Simulation summary

1,2,4-triazole adsorbed on Mo(110), with half a layer of O in threefold hollows (2×1) (undissociated, 0.89 molecules/nm²) was studied in vdW-DF2, where its shortest bond from adsorbate N to surface Mo equals 2.37 Å.